SnO₂ (Fdd2, No. 43), (011) surface by r2SCAN meta-GGA => surface energy 0.38 J/m2